Calculated properties

CsRbSrSe2O8 (R3m)
functional: SCAN
calculated band gap Eg: 4.78 eV

RbKZnO2 (I4mm)
functional: PET-MAD-S 1.6 (machine-learned potential)
remark: without LO-TO splitting
top zone-centre optical mode: 770 cm⁻¹

SrWO4 (P2/c)
functional: AM05
average volume per atom: 14.0 Å³/atom

La2SbTe (P4/mmm)
functional: MS0
average volume per atom: 34.0 Å³/atom

NiPdCu8In2 (Immm)
functional: DFT (r2SCAN)
E_form: -0.03 eV per atom

Au2CdSnTe4 (I-42m)
functional: DFT (r2SCAN)
average volume per atom: 33.3 Å³/atom

WB (P21/m)
functional: DFT (r2SCAN)
a: 3.159 Å
b lattice parameter: 3.096 Å
c lattice constant: 4.516 Å
density: 15.62 g/cm3
mean nearest-neighbor separation: 2.092 Å
average bond length from W to its 7 closest atoms: 2.354 Å
expt.: WB (α, tetragonal, I41/amd): density = 16 g/cm³ (theoretical density)

Cs2CdH4 (I4/mmm)
functional: PET-MAD-S 1.6+D3(BJ) (machine-learned potential)
remark: without LO-TO splitting
top zone-centre optical mode: 1089 cm⁻¹

Zr4CN (Cmmm), +2% biaxial strain in the (010) plane, other dimensions held
functional: HSEsol
wavenumber of the lowest-lying optical phonon at the Brillouin zone centre (negative if imaginary): 79.92 cm⁻¹

fluorite-type cobalt disilicide (Fm-3m), shear strain of +2.25% between the [110] and [001] directions
functional: HSE03
wavenumber of the lowest-lying optical phonon at the Brillouin zone centre (negative if imaginary): 332.2 cm⁻¹

K2Zn2AsSb (P-6m2)
functional: GAM
single-crystal elastic constant C44: 9.27 GPa
Poisson's ratio (Hill): 0.225
aggregate compressional wave velocity VP: 3.462 km s⁻¹
vt (polycrystal): 2.061 km s⁻¹
Debye characteristic temperature from elastic data: 214.3 K

BaSbAs (P21/m)
functional: SevenNet-0 (machine-learned potential)
bulk modulus B: 30 GPa

CuHg2GaTe2S2 (P1)
functional: PET-OMat-S (machine-learned potential)
bulk modulus B: 47 GPa

FeNi4 (Immm), under biaxial strain of +1.5% in the (100) plane
functional: EAM (force field)
average volume per atom: 10.8 Å³/atom

ordered Cd0.75Hg0.25Te (P-43m)
functional: DFT (LDA)
remark: doubtful: the gap is so narrow that the bands may be crossed or inverted
calculated band gap Eg: 0.07 eV
expt.: Cd0.75Hg0.25Te (alloy, F-43m): optical gap = 1.15 eV (film, electrodeposited as x = 0.72, annealed at 300 C with Hg loss, optical absorption)

SrCaBi2O6 (R3)
functional: PBEsol+D3(BJ)
calculated lowest direct band-gap energy E_dir: 2.338 eV

Y3AsTe2 (P-3m1), +1.5% biaxial strain in the (0001) plane
functional: DFT (r2SCAN)
out-of-plane strain normal to (0001): -1.532 %

ScIn3GaN5 (R3m)
functional: PET-MAD-S 1.6 (machine-learned potential)
average volume per atom: 14.5 Å³/atom

Hf3Si3N8 (R-3m)
functional: DFT-PBEsol
average volume per atom: 10.7 Å³/atom

lithium indium telluride (LiInTe2) (P-3m1), -0.75% strain applied along the [11-20] axis
functional: MS1
calculated band gap Eg: 0.33 eV
expt.: unstrained LiInTe2 (chalcopyrite, I-42d): band gap = 1.46 eV

In2GaAl3P6 (P31m)
functional: SevenNet-l3i5 (machine-learned potential)
shear modulus (VRH average): 37.13 GPa
polycrystalline Young's modulus (Hill): 94.47 GPa
single-crystal elastic constant C11: 121.4 GPa
single-crystal elastic constant C12: 45.78 GPa
single-crystal elastic constant C13: 35.93 GPa
single-crystal elastic constant C33: 144.8 GPa

In4Al3P4Bi3 (R3m)
functional: DFT-PBEsol
E_form: -0.07 eV per atom

Y2Si3Al3 (Pmmm), lattice parameters set to Y2Ga3Al3 values
functional: DFT (r2SCAN)
mean nearest-neighbor separation: 2.959 Å
mean Si-site bond distance (CN = 12): 2.990 Å

Cu2SiSeTe2 (Cmc21)
functional: DFT-PBEsol
E_form: -0.09 eV per atom